First-principles data

KNaS₂ (space group P6₃/mmc, #194) | r2SCAN's bands and phonons, by Fröhlich's formula | Fröhlich polaron coupling constant for the carrier type with stronger coupling, using phonons from r2SCAN: 3.4